Calculations on bis(ethylcyclopentadienyl)ruthenium adsorbed on a full inhibitor layer of butanal (bound by butanal → C4H7O* + ½ H2; 3.8 per nm²) on Ru(0001) (clean surface) (1.57 nm² supercell) with rev-vdW-DF2//r²SCAN+rVV10 (remark: not checked against measurements) yield a molecular adsorption energy (negative if bound) of -0.70 eV. Calculations on bis(cyclopentadienyl)dimethylhafnium adsorbed on a full inhibitor layer of trimethoxy(propyl)silane (bound by Si(nPr)(OMe)3 + H* → SiC5H13O2* + CH4O; 2.5 per nm²), less one molecule per cell, on a-HfO2 slab with 6.7 surface OH per nm² (1.19 nm² supercell) with optB88-vdW//r²SCAN+rVV10 (remark: not checked against measurements; one patch of a glass that a learned potential made) yield a molecular adsorption energy (negative if bound) of -1.27 eV. With HSE06-D3(BJ)//r²SCAN+rVV10, we obtain for HfCl4 adsorbed on a full inhibitor layer of (3-aminopropyl)triethoxysilane (bound by APTES + H* → SiC7H18NO2* + C2H6O; 1.4 per nm²), less one molecule per cell, on a-SiO2 slab with 4.1 surface OH per nm² (1.45 nm² supercell) (remark: not checked against measurements; one patch of a glass that a learned potential made; the slab has a lower form) a molecular adsorption energy (negative if bound) of -1.83 eV. With rev-vdW-DF2//r²SCAN+rVV10, we obtain for dicarbonyl(methylcyclopentadienyl)(nitrosyl)molybdenum adsorbed on OH- and NH-terminated β-Si3N4(0001) (6.0 OH/nm², 6.0 NH/nm²) (1.50 nm² supercell) (remark: not checked against measurements; the slab has a lower form) a molecular adsorption energy (negative if bound) of -0.65 eV. With optB88-vdW//r²SCAN+rVV10, we obtain for methoxo(methyl)bis(methylcyclopentadienyl)hafnium adsorbed on a full inhibitor layer of acetylacetone (enol) (bound by Hacac → C5H7O2* + ½ H2; 2.7 per nm²), less one molecule per cell, on Cu(111) (clean surface) (1.48 nm² supercell) (remark: not checked against measurements) a molecular adsorption energy (negative if bound) of -1.34 eV. With optB88-vdW//r²SCAN+rVV10, we obtain for bis(ethylcyclopentadienyl)ruthenium adsorbed on a full inhibitor layer of acetic acid (bound by AcOH → C2H3O2* + ½ H2; 7.4 per nm²), less one molecule per cell, on W(110) (clean surface) (1.48 nm² supercell) (remark: not checked against measurements) a molecular adsorption energy (negative if bound) of -0.54 eV. Calculations on tricarbonyl(cycloheptatriene)molybdenum adsorbed on O-covered TiN(111) (1 ML O in the sites the next N layer would occupy), 1/3 of the O carrying H (0.93 nm² supercell) with r²SCAN+rVV10 (remark: not checked against measurements) yield a molecular adsorption energy (negative if bound) of -0.99 eV. Calculations on tricarbonyl(cycloheptatriene)molybdenum adsorbed on a full inhibitor layer of ethanol (bound by EtOH + OH* → C2H5O* + H2O; 5.4 per nm²) on a-Al2O3 slab with 7.2 surface OH per nm² (1.11 nm² supercell) with rev-vdW-DF2//r²SCAN+rVV10 (remark: not checked against measurements; one patch of a glass that a learned potential made; the slab has a lower form) yield a molecular adsorption energy (negative if bound) of -0.56 eV. Calculations on SiH2Cl2 adsorbed on Ge(100)-p(2×2) (bare surface, buckled dimers) (1.28 nm² supercell) with rev-vdW-DF2//r²SCAN+rVV10 (remark: this method missed its lab check on desorption) yield a molecular adsorption energy (negative if bound) of -0.41 eV. With HSE06-D3(BJ)//r²SCAN+rVV10, we obtain for (benzene)(1,3-cyclohexadiene)ruthenium adsorbed on a-Ta2O5 slab with 4.7 surface OH per nm² (1.27 nm² supercell) (remark: not checked against measurements; one patch of a glass that a learned potential made; the slab has a lower form) a molecular adsorption energy (negative if bound) of -1.49 eV. With optB88-vdW//r²SCAN+rVV10, we obtain for HfCl4 adsorbed on a full inhibitor layer of aniline (bound by aniline → C6H6N* + ½ H2; 2.6 per nm²) on Mo(110) (clean surface) (1.54 nm² supercell) (remark: not checked against measurements) a molecular adsorption energy (negative if bound) of -0.69 eV. Calculations on HfCl4 adsorbed on model ruthenium native oxide, disordered RuO2 on Ru(0001), OH density 3.8 per nm² (1.57 nm² supercell) with r²SCAN+rVV10 (remark: not checked against measurements; includes a change of the surface's moments; one patch of a glass that a learned potential made) yield a molecular adsorption energy (negative if bound) of -2.47 eV.